Formula & Space group & Theory & Remark & E$_{form}$ [eV per atom] \\
\hline
Ga$_2$CuPd$_3$ & #123 & DFT (r2SCAN) & - & -0.5 \\
Fe$_3$Ti$_2$As$_2$ & #160 & DFT (LDA) & - & -0.7 \\
NiO$_2$F & #20 & DFT (r2SCAN) & doubtful: a missing or small moment may come from starting with too little spin, or none & -0.8 \\
Sr2ZnNBi & P21/m & vdW-DF-cx & doubtful: it includes the strain energy of another functional's geometry & -0.9 \\
Y$_4$CSeS & #74 & DFT-PBEsol & - & -1.3 \\
Ga$_4$La$_3$ & #71 & PET-MAD-S 1.6 (machine-learned potential) & - & -0.7 \\
SrGa2O4 & Fd-3m & MACE-MPA-0 (machine-learned potential) & - & -2.2 \\
HfKBr$_2$Cl & #63 & MACE-MPA-0 (machine-learned potential) & - & -1.4 \\
NiCoAs & #62 & DFT (LDA) & doubtful: it includes the strain energy of another functional's geometry & -0.2 \\
Fe$_2$NbZrP$_2$ & #31 & PET-OMat-S (machine-learned potential) & - & -1.0 \\
Pt$_6$CaB$_2$ & #191 & hybrid DFT (HSE06) & doubtful: it includes the strain energy of another functional's geometry & -0.7 \\
BiTl$_4$Na$_4$Cs$_4$Sb$_3$ & #160 & DFT-PBEsol & - & -0.3 \\
GaNi$_2$Sc$_3$ & #123 & DFT (LDA) & doubtful: it includes the strain energy of another functional's geometry & -0.6 \\
Ni3Cu3Al2 & P3m1 & PET-OMat-S (machine-learned potential) & - & -0.1 \\
AuBa$_2$ & #227 & DFT (r2SCAN) & - & -0.6 \\
ordered Ta$_{2.5}$Nb$_{0.5}$Te$_4$ & #6 & PET-OMat-S (machine-learned potential) & - & -0.3 \\